Computed values

r²SCAN predicts that an O atom (bonded to 3 Ga; 2.93 Å from the defect) at interstitial H (charge -1; as H on metal; nearest metals Ga at 1.6 Å, Zn at 1.8 Å, Ga at 2.9 Å, Ga at 3.2 Å and Zn at 3.2 Å) in amorphous oxide of Ga and Zn in the atomic ratio 2:1 (remark: not checked against measurements; a learned potential made the glass; usually not the lowest form at this charge; includes a lasting rearrangement of the glass; without the cell's charged background, about 0.2 eV higher per unit of positive charge; with the core hole its sign may differ) has an initial-state O 1s binding-energy shift (relative to its element's mean in the defect-free film) of 0.34 eV and an initial-state O 1s binding-energy shift (relative to the same atom without the defect) of -0.23 eV.

r²SCAN gives an O atom (bonded to 1 In, 1 Ga and 2 Zn; 2.97 Å from the defect) at an O vacancy holding one H (charge +1; as H on metal; the missing O was bonded to 2 In and 2 Zn; nearest metals Zn at 1.8 Å, In at 2.1 Å, In at 2.3 Å, Zn at 2.5 Å and In at 3.1 Å) in amorphous In-Ga-Zn-O (In:Ga:Zn = 1:1:2) (remark: not checked against measurements; a learned potential made the glass; without the cell's charged background, about 0.2 eV higher per unit of positive charge; with the core hole its sign may differ) an initial-state O 1s binding-energy shift (relative to its element's mean in the defect-free film) of 0.36 eV and an initial-state O 1s binding-energy shift (relative to the same atom without the defect) of 0.35 eV.

r²SCAN predicts that an O atom (bonded to 2 In, 1 Ga and 1 Zn; to 1 In, 1 Ga and 1 Zn without the defect; 3.25 Å from the defect) at interstitial H (charge +1; as a hydroxyl; nearest metals Ga at 2.3 Å, Ga at 2.3 Å, Zn at 2.7 Å, In at 2.8 Å and Zn at 3.0 Å) in amorphous In-Ga-Zn-O (In:Ga:Zn = 2:1:2) (remark: not checked against measurements; a learned potential made the glass; without the cell's charged background, about 0.2 eV higher per unit of positive charge; with the core hole its sign may differ) has an initial-state O 1s binding-energy shift (relative to its element's mean in the defect-free film) of -0.09 eV and an initial-state O 1s binding-energy shift (relative to the same atom without the defect) of 0.44 eV.

r²SCAN predicts that an O atom (bonded to 3 In; 3.16 Å from the defect) at an O vacancy (charge +2; the missing O was bonded to 3 In and 1 Ga; nearest metals Ga at 2.2 Å, In at 2.2 Å, In at 2.3 Å, In at 2.6 Å and Ga at 3.4 Å) in amorphous InGaZnO4 (remark: not checked against measurements; a learned potential made the glass; without the cell's charged background, about 0.2 eV higher per unit of positive charge; with the core hole its sign may differ) has an initial-state O 1s binding-energy shift (relative to its element's mean in the defect-free film) of -0.28 eV and an initial-state O 1s binding-energy shift (relative to the same atom without the defect) of 0.28 eV.

r²SCAN predicts that an O atom (bonded to 2 In and 1 Ga; 3.26 Å from the defect) at interstitial H (charge +1; as a hydroxyl; nearest metals Zn at 2.4 Å, In at 2.6 Å, Ga at 2.6 Å, In at 2.8 Å and In at 3.1 Å) in amorphous In-Ga-Zn-O (In:Ga:Zn = 5:1:3) (remark: not checked against measurements; a learned potential made the glass; without the cell's charged background, about 0.2 eV higher per unit of positive charge; with the core hole its sign may differ) has an initial-state O 1s binding-energy shift (relative to its element's mean in the defect-free film) of -0.04 eV and an initial-state O 1s binding-energy shift (relative to the same atom without the defect) of 0.01 eV.

r²SCAN predicts that an O atom (bonded to 3 In and 1 Zn; 3.95 Å from the defect) at interstitial H (charge -1; as a hydroxyl; nearest metals Ga at 2.4 Å, In at 2.4 Å, Zn at 2.5 Å, Zn at 2.7 Å and In at 3.1 Å) in amorphous In-Ga-Zn-O (In:Ga:Zn = 2:2:1) (remark: not checked against measurements; a learned potential made the glass; metals trap two of the electrons, and in HSE06 such forms are almost never as stable as charge +1; includes a lasting rearrangement of the glass; without the cell's charged background, about 0.2 eV higher per unit of positive charge; with the core hole its sign may differ) has an initial-state O 1s binding-energy shift (relative to its element's mean in the defect-free film) of -0.21 eV and an initial-state O 1s binding-energy shift (relative to the same atom without the defect) of -0.07 eV.

r²SCAN gives an O atom (bonded to 2 In, 1 Ga and 1 Zn; 2.87 Å from the defect) at an O vacancy (charge 0; the missing O was bonded to 1 In and 2 Ga; nearest metals Ga at 1.6 Å, In at 1.7 Å, Ga at 2.4 Å, Zn at 2.6 Å and In at 3.4 Å) in amorphous In-Ga-Zn-O (In:Ga:Zn = 3:1:1) (remark: not checked against measurements; a learned potential made the glass; with the core hole its sign may differ) an initial-state O 1s binding-energy shift (relative to its element's mean in the defect-free film) of 0.38 eV and an initial-state O 1s binding-energy shift (relative to the same atom without the defect) of 0.00 eV.

r²SCAN gives an O atom (bonded to 2 Ga and 1 Zn; 2.56 Å from the defect) at an O vacancy (charge +2; the missing O was bonded to 1 In, 1 Ga and 2 Zn; nearest metals Ga at 1.9 Å, In at 2.4 Å, Zn at 2.4 Å, Zn at 2.9 Å and Zn at 3.0 Å) in amorphous In-Ga-Zn oxide (In:Ga:Zn = 3:1:2) (remark: not checked against measurements; a learned potential made the glass; includes a lasting rearrangement of the glass; without the cell's charged background, about 0.2 eV higher per unit of positive charge; with the core hole its sign may differ) an initial-state O 1s binding-energy shift (relative to its element's mean in the defect-free film) of 0.61 eV and an initial-state O 1s binding-energy shift (relative to the same atom without the defect) of 0.56 eV.